First-principles data

The S(O) defect (3-fold site) in silver palladium gold oxide (AgPd2AuO4) (P2/m) (1 in 12) was studied in LC-ωPBE+SOC (remark: doubtful), where its calculated maximum gap around the Fermi energy equals 5.285 eV and its calculated energy separation between the highest filled and lowest empty states equals 5.285 eV. Within hybrid DFT (HSE06), mercury zinc sulfide (HgZn3S4) (P-43m) is found to have a calculated maximum gap around the Fermi energy of 2.369 eV and a calculated energy separation between the highest filled and lowest empty states of 2.369 eV. The Al(Mg) defect in MgLaNO (Pmc2_1) (1 in 8) was studied in hybrid DFT (HSE06), where its calculated maximum gap around the Fermi energy equals 1.719 eV and its calculated energy separation between the highest filled and lowest empty states equals 0.000 eV. H-type La2Si2O7 (P-1) was studied in r2SCAN+D3(BJ)-ATM, where its calculated maximum gap around the Fermi energy equals 5.426 eV and its calculated energy separation between the highest filled and lowest empty states equals 5.426 eV. Within PBEsol+D3(BJ), magnesium zinc selenide (MgZnSe2) (P3m1) is found to have a calculated maximum gap around the Fermi energy of 1.768 eV and a calculated energy separation between the highest filled and lowest empty states of 1.768 eV. The V(O)⁰ defect (next to 2 Na and 2 Zn) in potassium sodium zinc oxide (KNaZn3O4) (Cm) (27-atom cell) was studied in hybrid DFT (HSE06), where its calculated maximum gap around the Fermi energy equals 1.818 eV and its calculated energy separation between the highest filled and lowest empty states equals 1.818 eV. The Rh(Al) defect (next to 1 N) in Al6C3N2 (R-3m) (1 in 24) was studied in N12 (remark: doubtful: the moment doesn't fit the electron count, so bands are partly filled on this k-mesh), where its calculated maximum gap around the Fermi energy equals 1.444 eV and its calculated energy separation between the highest filled and lowest empty states equals 0.000 eV. Within r2SCAN+rVV10, Br substituting for Se (site 1 of 4) in GeBi4Se7 (P-3m1) (1 in 21) is found to have a calculated maximum gap around the Fermi energy of 0.529 eV and a calculated energy separation between the highest filled and lowest empty states of 0.000 eV. Within hybrid DFT (HSE06), B substituting for Zn (site 4 of 4) in MgZn4S3Te2 (R3m) (6.25% B) is found to have a calculated maximum gap around the Fermi energy of 1.243 eV and a calculated energy separation between the highest filled and lowest empty states of 0.000 eV. Within r2SCAN+rVV10, the Hg(Cd) defect (site 2 of 2) in magnesium cadmium zinc selenide (Mg3Cd3Zn2Se8) (P-4) (1 in 6) is found to have a calculated maximum gap around the Fermi energy of 1.817 eV and a calculated energy separation between the highest filled and lowest empty states of 1.817 eV. Cd3ZnSe2Te2 (Pm) was studied in DD-RSH-CAM, where its calculated maximum gap around the Fermi energy equals 1.718 eV and its calculated energy separation between the highest filled and lowest empty states equals 1.718 eV. Within HSE12, beryllium zinc selenide (Be3ZnSe4) (P-43m) is found to have a calculated maximum gap around the Fermi energy of 3.833 eV and a calculated energy separation between the highest filled and lowest empty states of 3.833 eV.